Simulation summary

r2SCAN meta-GGA gives a vanadium-for-Ti substitution in MoSi2-type Ti2Pd (space group I4/mmm, tetragonal) (25% V) an a-axis lattice constant of 3.071 Å, a unit cell dimension c of 9.808 Å, an average of the 14 shortest interatomic distances from the doping site of 2.897 Å and a relative change in volume per atom of -3.212 %.